{"formula": "cubic Mo", "sg": "Im-3m", "case": "B-H interstitial pair, 108-site supercell, 2.51 Å apart, sharing 2 host neighbours, B beside 6 Mo, H beside 4 Mo", "xc": "DFT-r2SCAN", "remark": "not checked against measurements", "binding energy (positive if they attract) [eV]": 0.067}
{"formula": "cubic Nb", "sg": "Im-3m", "case": "H-N interstitial pair, 108-site supercell, 2.17 Å apart, sharing 3 host neighbours, H beside 4 Nb, N beside 6 Nb", "xc": "PBEsol on rescaled r2SCAN geometries", "remark": "not checked against measurements; the interaction reaches far, so further shells and periodic images may matter", "binding energy (positive if they attract) [eV]": -0.423}
{"formula": "CuAl2", "sg": "I4/mcm", "case": "Ru-C pair (Ru on Cu's site and interstitial C), θ phase structure, 96-site supercell, 5.74 Å apart, sharing no host neighbours, C beside 4 Al", "xc": "RPBE on rescaled r2SCAN geometries", "remark": "not checked against measurements; may not be converged with the k-mesh", "binding energy (positive if they attract) [eV]": 0.016}
{"formula": "single Ta adatom on a free-standing pristine 1T-PtS2 monolayer", "xc": "r2SCAN+rVV10", "remark": "this method missed its lab check; may not be converged; at its deepest site the atom has taken the place of one Pt, which it pushed off", "binding energy (at its deepest site, against the free atom, positive if bound) [eV]": 7.93, "energy relative to bulk Ta (at its deepest site) [eV]": 0.37}